Simulation summary

## LiTiPdGa in F-43m
SOGGA results
formation energy: -0.6 eV atom⁻¹